When a (100)-oriented film of Y2GaSi2 (~8 Å thick, indexed on the ordered crystal's axes, outermost Y replaced by Lu) is calculated with DFT-PBEsol, the mean NN distance is 2.665 angstrom, the out-of-plane distance between the outermost atoms is 6.348 angstrom and the substituent–host nearest-neighbor distance in the film is 2.850 angstrom.
When Pt3Cu2 [C2/m, #12] is calculated with DFT-HSE06 (remark: doubtful: the k-mesh, or the interpolation on it, may be too coarse), the DOS near EF (about ±0.4 eV) is 0.562 states/eV per atom.
We ran DFT-r2SCAN on TaPbSe2 [Cmcm] and found that its DOS near EF (about ±0.4 eV) is 0.398 states/eV per atom.
When the Ba2La4As3N2 (101) surface [I4/mmm, #139] (14.3 Å thick film) is calculated with HISS, the vacuum work function is 1.65 eV.
We ran DFT-PBEsol on In5Te2SeS2 [C2/m] and found that its DOS near EF (about ±0.4 eV) is 0.433 states/eV per atom.
We ran DFT-PBEsol on substitutional Re on the Sn site in Ruddlesden-Popper dibarium stannate [I4/mmm, #139] (1 of 5 replaced) and found that its net μ_spin per cell is 3 μB.
We ran BEEF-vdW on FeIr3Ag2Rh10 [Pmm2, #25] (long dopant–dopant distance) (remark: doubtful) and found that its net μ_spin per cell is 3.881 μB.
When CaO2 [C2/c] is calculated with MACE-MPA-0 (machine-learned potential), the V/N is 12.9 Å3/atom.
We ran DFT-HSE06 on pyrite-type GeN2 [Pa-3] and found that its V/N is 8.4 Å3/atom.
When substitutional S on the Fe site in LiLa2FeO6 [R-3, #148] (1 of 4 replaced) is calculated with DFT-r2SCAN (remark: not the ground state; doubtful), the calculated largest Eg near the Fermi energy is 1.430 eV.
We ran MACE-MPA-0 (machine-learned potential) on La4Y3ScO12 [P-1] and found that its highest Gamma-point phonon wavenumber of the calculated cell is 596.6 1/cm and its mixing energy relative to LaScO3 and LaYO3 in the Pnma structure is 10.21 meV/atom.
When the CaLa2Ir (11-20) surface [R-3m, #166] (6.2 Å thick film) is calculated with DFT-r2SCAN, the vacuum work function is 2.78 eV.
We ran vdW-DF3-opt1 on the Ca2MgSe3 (100) surface [Immm, #71] (6.1 Å thick film) and found that its E_vac − E_CBM is 3.91 eV.
We ran OFR2 on a freestanding sheet of TaMoSe4 [Pmma, #51] (number of layers: 4) and found that its DOS near EF (about ±0.2 eV) is 0.572 states/eV per atom.
When the Fe2Pt5Ni3 (110) surface [P4/mmm, #123] (7.6 Å thick film) is calculated with DFT-r2SCAN, the vacuum work function is 5.08 eV.
We ran OFR2 on Ta4Nb2Mo [Cmmm, #65] and found that its calculated VBM–CBM gap is 0.00 eV.
We ran DFT-PBEsol on the ZrSb (010) surface [Cmcm, #63] (15.6 Å thick film) and found that its vacuum work function is 4.52 eV.
We ran optB88-vdW on SrMg6Sn2 [P4/mmm] and found that its DOS near EF (about ±0.4 eV) is 0.376 states/eV per atom.
When a neutral vacancy on the Ag sublattice (site 2 of 5) in Ag12Ga3Sn [P4/mmm, #123] (32 atoms/cell) is calculated with DFT-HSE06 (remark: doubtful), the DOS near EF (about ±0.4 eV) is 0.317 states/eV per atom.
When the (10-10) surface of CuPd6AuSn4 [P-3m1] (7.8 Å film) is calculated with rev-vdW-DF2 (remark: doubtful: it includes the strain energy of another functional's geometry), the specific surface energy is 0.99 J m⁻².
We ran SevenNet-0 (machine-learned potential) on Ca4La2As3O2 [I4/mmm] and found that its V/N is 23.6 Å3/atom.
We ran DFT-HSE06 on the Ba2PdSe (11-20) surface [R-3m, #166] (6.8 Å thick film) and found that its E_vac − E_CBM is 2.50 eV.
When Ba3Ni2O6 [I4/mmm, #139] is calculated with DFT-PBEsol, the bulk modulus is 110 GPa.
When substitutional C on the N site in Ga6NP2As3 [Pm, #6] (1 of 4 replaced) is calculated with DFT-HSE06, the calculated largest Eg near the Fermi energy is 0.252 eV and the calculated E_gap (HOMO-LUMO) is 0.000 eV.